First-principles data

C$_{14}$H$_{13}$N$_{3}$O$_{7}$Zn in P$\bar{1}$ by r2SCAN+rVV10 => volume 10 Å³/atom